First-principles data

Task: estimate the DFT-r2SCAN result for TaGe$_2$Sb [#160].
Answer: calculated band gap 0.0 eV